Simulation summary

[BEEF-vdW + harmonic transition-state theory on rescaled rev-vdW-DF2 geometries and vibrations] P diffusion into the Cu(100) surface, 1.7 P·nm⁻², most stable surface site → most stable 2.15–4.3 Å subsurface site (remark: not checked against measurements; the saddle leads to a state with a displaced host atom): log₁₀ rate constant (s⁻¹) at 200 °C = -17.8, log₁₀ rate constant (s⁻¹) at 300 °C = -12.5, log₁₀ rate constant (s⁻¹) at 400 °C = -8.8
[HSE06//r²SCAN+rVV10] a single S adatom on monolayer h-BN (remark: the same calculation in r2SCAN+rVV10 missed its lab check on barriers; assumes that the spin changes freely along the path): surface migration energy by the hopping mechanism, easiest direction = 0.558 eV
[PBEsol on HSE06 geometries] baddeleyite-type HfO2, S(O)-Nb(Hf) associate, charge -1, spin 1, on the O site with 3 Hf at a mean 2.08 Å, about C1 symmetry, nucleus: O with 3 Hf at 2.12 to 2.23 Å and 1 Nb at 2.24 Å, 2.24 Å from the atom with the most spin: isotropic part of the ¹⁷O hyperfine tensor = 1.78 MHz, anisotropic ¹⁷O hyperfine coupling constant b (A∥ = a + 2b) = 1.61 MHz, quadrupolar coupling constant χ of oxygen-17 = -1.51 MHz, site spin magnetisation (Voronoi-cell integration) = 0.059 electrons
[r2SCAN] Ga-Zn-O in the amorphous phase (Ga:Zn at. ratio 2:1), Ga atom (bonded to 5 O; 3.88 Å from the defect) at an O vacancy holding one H (charge +1; as H on metal; the missing O was bonded to 2 Ga and 1 Zn; nearest metals Ga at 1.7 Å, Zn at 1.8 Å, Ga at 3.0 Å, Zn at 3.3 Å and Ga at 3.5 Å) (remark: such values missed their lab check; a learned potential made the glass): nuclear quadrupole coupling constant C_Q of ⁷¹Ga = -8.3 MHz, η (EFG) = 0.64
[r2SCAN] rutile SnO2, H(i)-Ga(Sn) associate, charge 0, Cs symmetry, local vibrational mode: the highest of 4, mainly a stretch of O-H (remark: the neighbours' giving way would lower it by roughly 2%): anharmonic fundamental wavenumber without mode coupling = 3233 cm⁻¹, anharmonic wavenumber of the first overtone = 6224 cm⁻¹, anharmonic fundamental frequency with H replaced by D = 2399 cm⁻¹, anharmonicity-corrected H/D isotopic wavenumber ratio = 1.348, relative anharmonic shift from the harmonic wavenumber = -6.3 %
[rev-vdW-DF2] SiCl2N(CH3)2 on the Si/Ti-terminated (0001) surface of Ti5Si3 (remark: the program warned about an electronic state): net atoms-in-molecules (AIM) charge of the adsorbate = -0.84 e, work-function difference between the surface with and without the adsorbate, one adsorbate per 1.44 nm² = -0.35 eV, largest harmonic frequency of the adsorbed species = 3031 cm⁻¹
[HSE06] monoclinic ZrO2, Cr(Zr) defect, charge -2, spin 2, about C1 symmetry, nucleus: Zr with 7 O at 2.05 to 2.32 Å, 3.52 Å from the atom with the most spin (remark: not checked against measurements): ⁹¹Zr quadrupole coupling constant CQ = 23.5 MHz, quadrupole asymmetry parameter = 0.88
[PBEsol on rescaled r²SCAN geometries] MoSi2 in I4/mmm, cleavage through a sheet of V on Mo sites in the (001) plane, C11b structure, 2.44 V per nm² or 1 per 4 primitive cells of the plane, neutral cell, cut between atomic planes 1.33 Å apart, with Si outermost on both sides (remark: not checked against measurements; may be of another magnetic state): change in work of separation per V solute atom vs. the undoped crystal, without surface relaxation = -0.05 eV, maximum traction under rigid separation (estimated at the r2SCAN peak-traction opening) = 34.9 GPa, relative change in cohesive strength vs. the pure crystal (estimated at the r2SCAN peak-stress separation) = -2.5 %
[ωB97M-V/SMD//B3LYP-D4] first transition state in the aqueous cleavage of the Sn-N bond of SnF3-NHSn(OH)3 (a cluster model of the oxidised surface of a nitride of Sn) by HCl, 3 further explicit waters, etchant at 1 mol/L, its parts already together, a path on which the metal first binds the new group; at this point: Sn-Cl forms: Wiberg index of the scissile Sn–N bond to the leaving group = 0.51, intrinsic atomic orbital (IAO) charge on the Sn center = 2.06 e, intrinsic atomic orbital (IAO) charge of the departing nitrogen = -0.94 e, WBI of the forming Sn–Cl bond = 0.11
[LAK on r²SCAN geometries] amorphous multicomponent oxide with In, Ga and Zn cations in a mole ratio of 3:2:1, Ga atom (neighbours O at 1.87, 1.89, 1.95 and 2.20 Å; H at 1.62 Å; nearest metal Zn at 3.03 Å; 1.62 Å from the defect) at an O vacancy holding one H (charge -1; as H on metal; the missing O was bonded to 1 In, 1 Ga and 2 Zn; nearest metals Ga at 1.8 Å, Zn at 1.8 Å, In at 2.4 Å, Zn at 2.4 Å and Ga at 2.6 Å) (remark: such values missed their lab check; a learned potential made the glass; it may ionize in a larger cell; metals trap two of the electrons, and in HSE06 such forms are almost never as stable as charge +1): nuclear quadrupole coupling constant C_Q of ⁷¹Ga = 10.1 MHz, η (EFG) = 0.64
[ωB97X-D3(BJ)] vapor-phase ligand metathesis of HfF4 with SnCl4 giving HfClF3 and SnCl3F: entropy change of the reaction at 298 K and 1 bar = 24.7 J/(mol K), vibrational zero-point term in ΔrH = 0.1 kJ mol⁻¹
[r²SCAN+rVV10] Q³ α-cristobalite SiO2(101) surface (4.9 SiOH nm⁻²), band of the antisymmetric C-H stretch of CH3 bonded to Ga (4 modes per cell) at the reacting site after the step Hf-O-H* + GaMe3 → Hf-O-GaMe2* + CH4 (earlier: HfCl4 binds at O-H and loses Cl as HCl, then H2O replaces the grafted group's Cl with OH, releasing HCl (three times)), cell covering 1.6 square nanometres (remark: not checked against measurements; the product may have lower forms): absolute IR intensity A per cell (E-field perpendicular to the surface) = 11 km/mol
[r2SCAN] amorphous In-Ga oxide (In:Ga = 1:2), O atom (bonded to 3 In and 1 Ga; 2.96 Å from the defect) at an O vacancy holding two H (charge 0; as two H on metals; the missing O was bonded to 2 Ga; nearest metals Ga at 1.7 Å, Ga at 1.9 Å, Ga at 2.6 Å, In at 3.4 Å and In at 3.5 Å) (remark: not checked against measurements; a learned potential made the glass; includes a lasting rearrangement of the glass; with the core hole its sign may differ): ΔEB(O 1s, initial state) with respect to the pristine-film O average = -0.18 eV, initial-state O 1s core-level binding energy shift relative to the same atom in the defect-free structure = -0.04 eV
[LAK on r²SCAN geometries] P6₃mc phase of ZnO with 2.08% of its zinc atoms replaced by cerium (8.8×10²⁰ cm⁻³), periodic charge-neutral dopants, lattice of the undoped crystal from r2SCAN, site point group m, no spin-orbit coupling (remark: not checked against measurements; another form is close in energy, and other methods may prefer it; the relaxation didn't fully converge): mean energy of the lowest majority-spin Ce f level in the conduction band (above the valence band edge) = 2.38 eV, bottom of the lowest majority-spin Ce f level in the conduction band (above the valence band edge) = 2.38 eV, top of the lowest majority-spin Ce f level in the conduction band (above the valence band edge) = 2.39 eV, filling of the lowest majority-spin Ce f level in the conduction band = 98 %, share on Ce of the lowest majority-spin Ce f level in the conduction band = 97 %
[r2SCAN] In-Zn-O in the amorphous phase (In:Zn at. ratio 2:1), In atom (bonded to 6 O; to 5 O without the defect; 2.60 Å from the defect) at interstitial H (charge -1; as a hydroxyl; nearest metals Zn at 2.5 Å, In at 2.6 Å, In at 2.6 Å, Zn at 2.7 Å and In at 2.9 Å) (remark: not checked against measurements; a learned potential made the glass; it may ionize in a larger cell; metals trap two of the electrons, and in HSE06 such forms are almost never as stable as charge +1; includes a lasting rearrangement of the glass; without the cell's charged background, about 0.2 eV higher per unit of positive charge; with the core hole its sign may differ): ΔEB(In 1s, initial state) with respect to the pristine-film In average = -0.26 eV, initial-state In 1s core-level binding energy shift relative to the same atom in the defect-free structure = -0.29 eV
[rev-vdW-DF2] subsurface N_i beneath Co/Si-terminated CoSi(100), 8 N adatoms per cell (10.3 nm⁻²), the most weakly bound one moved to its preferred subsurface site no deeper than 2.15 Å while the rest remain adsorbed (remark: metastable, as a structure with a displaced host atom lies lower): Δr_max of the host atoms (due to all N in the cell) = 1.13 Å, substrate distortion energy E_dist per cell from all nitrogen atoms combined = 6.09 eV
[PBEsol on r²SCAN geometries] one extra Ni atom in organosilicate glass (SiCOH) with a 1:1 methyl:Si ratio, q = +2 e, Fermi level in mid-gap, arithmetic mean over the global-minimum sites of the cells (remark: not checked against measurements; the glass is a bond-switching model): insertion energy relative to bulk Ni = 5.87 eV, solution energy relative to a free nickel atom = 0.41 eV
[PBE0-D3(BJ)/SMD//B3LYP-D4] the aqueous cleavage of the Si-O bond of Si(OSiH3)F2-OSiH3 (a cluster model of SiO2) by water, 6 further explicit waters, in pure water, associative path (remark: this method missed its lab check; the change with temperature is unreliable): log₁₀(k_TST/s⁻¹) per bond (pure H₂O, 80 °C) = 4.6, log₁₀(k_TST/s⁻¹) per bond (pure H₂O, 160 °C) = 4.3
[r²SCAN ΔSCF on r²SCAN+rVV10 geometries] hydroxylated β-Ga2O3(010), with 5.8 terminal OH and 5.8 bridging OH per nm², Si atom (in Cl5Si2; bonded to 2 Cl and Si, and to 2 O of the surface) of the adsorbed product of the step O-H* + Si2Cl6 → O-Si(SiCl3)Cl2* + HCl (SiCl3 = trichlorosilyl), coverage 0.73 per nm² (remark: not checked against measurements; the product may have lower forms): Si 2p3/2 CLS vs. the Si site with 3 Cl and one Si as bonded neighbors in gas-phase Si2Cl6 = -1.84 eV, initial-state Si 2p3/2 binding energy shift with respect to Si bound to 3 Cl and another Si in gaseous Si2Cl6 = -0.94 eV, Si 2p3/2 final-state shift vs. Si with 3 Cl and one Si as nearest neighbors in Si2Cl6 vapor = -0.90 eV
[RPBE//r²SCAN+rVV10] adatom–rest-atom Si(111)(2×2) dosed from the pristine state to 5.9 adsorbed HBr per nm², removal of one surface atom as SiBr4(g), simulation cell with a 1.53 nm² cross-section parallel to the surface (remark: not checked against measurements; a rebuilt layer, which a real surface needn't reach; an upper bound): E_rem, lowest value among the sites found, any ligands sourced from the surface = 1.40 eV
[HSE06 (relaxed in HSE06)] interstitial oxygen in amorphous indium gallium zinc oxide (In:Ga:Zn = 1:2:1), at a site where it rests at charge 0 as a peroxide ion, with O bonded to Ga at 1.93 Å, Zn at 1.99 Å, and O bonded to Ga at 1.84 Å, Fermi level at the conduction band minimum, against ½O2 (remark: a learned potential made the glass; not checked against measurements, and a related check on crystals missed; one site in one model): E^f (q = 0) = 0.82 eV, E^f (q = -1) = -0.02 eV, E^f (q = -2) = -1.56 eV
[r²SCAN on HSE06 geometries] wurtzite AlN, Hf(Al)-Ge(Al) associate, charge +1, spin 1/2, about C1 symmetry, nucleus: Al with 4 N at 1.88 to 1.90 Å, 5.3 Å from the atom with the most spin (remark: this charge is never the stable one; the isotropic part lacks core polarization): ²⁷Al Fermi contact coupling A_iso = 17.8 MHz, ²⁷Al dipolar hyperfine coupling b (A∥ = a_iso + 2b) = 0.95 MHz
[HSE06-D3(BJ)//r²SCAN+rVV10] (100) face of β-ZrF4, ligand transfer F* + AlCl(CH3)2 → CH3* + AlFCl(CH3), which hands CH3 to a top Zr atom (originally bonded to 6 F; already with 1 CH3 in place of as many F), simulation cell with a 1.54 nm² cross-section parallel to the surface (remark: not checked against measurements): reactant adsorption energy before reaction (negative means binding) = -1.69 eV, energy of the adsorbed products relative to the separated reactants, before desorption = -0.62 eV, overall reaction energy for the lowest-energy surface structure found, separated reactants to separated products = 0.60 eV
[RPBE on rescaled r²SCAN geometries] NbAs in I41md, isolated 0.69 nm thick (100) slab, 4 atomic layers thick, top surface covered by an ordered fluorine overlayer at 2.4 atoms nm⁻², T = 300 K, current ∥ [001] (remark: not checked against measurements; a slightly lower magnetic state may exist; for the clean film: a slightly lower magnetic state may exist): ballistic conductance normalized to the clean-film value in the same crystallographic direction = 0.812
[r²SCAN+rVV10] β-Si3N4(0001) with 6.0 NH2 and 6.0 NH per nm², etch step (*N)2(*NH)SiF + HF(g) + H2O(g) → (*N)2SiF2···*NH2 + H2O(g) (HF adding across the Si-N back bond (to *NH), with H2O as the proton's relay; biaxially strained by -2%), 1.44 nm² cell (remark: other bonds change too): zero-point energy correction to the barrier relative to the adsorbed reactant = -0.01 eV, ZPE correction to the transition-state energy relative to the separated reactants = 0.18 eV, ZPE contribution to the overall reaction energy (reactants and products both separated) = 0.14 eV
[HSE06 + transition-state theory with a kT/h prefactor] O vacancy close to the interface of polar 4H-SiC surfaces with nitrided SiO2, 0.6 Å into the amorphous SiO2 from interface 2, the C face, (000-1), of 4H-SiC against nitrided SiO2, total charge 0, reaction: Si-C + H2 → Si-H + H-C (remark: one path at one site in one model; not checked against measurements): log10 of the ZPE-corrected reverse rate constant in s⁻¹ at 125 °C = -17.5, log10 of the ZPE-corrected reverse rate constant in s⁻¹ at 400 °C = -4.9
[DD-RSH-CAM] tetragonal PbTiO3 in P4mm, Cd(Pb) defect: only thermodynamically stable charge state = 0.00 e
[r²SCAN-D4//rev-vdW-DF2] solid Cr(C7H5N)2 (C7H5N has SMILES N#Cc1ccccc1), molecular crystal in the P21/c structure, primitive cell of 4 formula units (remark: the same calculation in rev-vdW-DF2 missed its lab check on differences between like compounds): sublimation energy excluding zero-point and thermal contributions = 121.4 kJ mol⁻¹, subl. enthalpy (298 K) = 115.6 kJ mol⁻¹, D4 London dispersion contribution to the sublimation energy (no vibrations) = 64.3 kJ mol⁻¹
[r2SCAN] α-GaN, Si(Ga)-Li(Ga) associate, charge 0, Cs symmetry, local vibrational mode: the 6th highest of 11, in a phonon gap (remark: its lab check passed, but had no case like this): ν_harm = 438 cm⁻¹, harmonic wavenumber for ²⁸Si → ³⁰Si isotopic substitution at the Si atom of the defect = 436 cm⁻¹, vibrational frequency in the harmonic approximation with lithium-6 rather than lithium-7 in the defect centre = 447 cm⁻¹
[r2SCAN] SiGe (F-43m) with N on 0.926% of the Ge sites (2.2×10²⁰ cm⁻³), ordered alloy, periodic array of neutral dopants, at the undoped r2SCAN lattice, site symmetry 3m, no spin-orbit coupling (remark: not checked against measurements): dopant-induced shift of the lowest split conduction-band-edge level in the minority spin channel = -0.102 eV, spectral weight carried by the lowest level split from the bottom of the conduction band, for minority spin = 26 %, shift of the second-lowest minority-spin CBM-derived level upon doping = 0.001 eV, minority-spin spectral weight of the second-lowest level of the split conduction band edge = 47 %, minority-spin shift of the third-lowest conduction-band-edge sublevel upon doping = 0.115 eV, spectral weight of the third-lowest level into which the conduction band edge splits, minority spin = 24 %
[r²SCAN+rVV10] Si0.5Ge0.5(100)(2×1) with two Cl per dimer (one on each atom), etch step (*Si)SiCl3 → *SiCl + SiCl2(g) (SiCl2 leaving; once the site has reacted with 2 HCl), at the Si (initially Cl 2.04/2.04/2.04 Å, Si 2.38 Å) where the 2.04 Å and 2.38 Å bonds break, 1.22 nm² cell area (remark: this method missed its lab check on barriers; includes the strain of a crowded layer; may include the relief of strain in an etched pit; one random arrangement of the alloy): reverse barrier height measured from the adsorbed product state = 0.44 eV
[LDA] antipolar Pbca phase of HfO2 with Lu substituted on 6.25% of the cation sites and 1.56% of the O sites vacant for charge compensation, Hf30Lu2O63 SQS supercell, one configuration, matched to the polar phase's (111) plane at 0% biaxial strain, own lowest-energy orientation (remark: not checked against measurements): theoretical electronic band gap (counting any defect levels) = 3.5 eV